First-principles data

HSE06 gives SrNaP3O9 (P-1, #2) a computed Eg^dir of 7.60 eV. r2SCAN predicts that the (100) surface of Ag2SiS3 (P21/c) (remark: perhaps lowered by a distortion) has a γ_surf of 0.3 J/m². r2SCAN gives RuCr4V5 (R-3m, #166) a total magnetic moment per atom of 0.2 μ_B/atom. diffusion Monte Carlo on cohesion (with LDA's fixed nodes, against r²SCAN+rVV10) predicts that CaBa2B6O12 (R-3, #148) has a cohesive energy correction ΔE_coh from diffusion quantum Monte Carlo of -0.20 eV/atom. r2SCAN gives Ti4Ta2Ge5 (Ibam) a D_calc of 8.51 g/cm^3, an energy above the convex hull of competing phases of 46 meV per atom, a crystal binding energy relative to isolated atoms of 5.49 eV/atom and a N(EF) of 0.52 per eV per atom. r2SCAN predicts that TlNbSe2 (P-6m2) has a cell volume per atom of 23 Å3/atom. HSE06 predicts that (NO)(BrF4) (I4cm) has a computed electronic band gap of 3.3 eV. r2SCAN predicts that Rb2P2S6 (Immm, #71) has a cell volume per atom of 28 Å3/atom.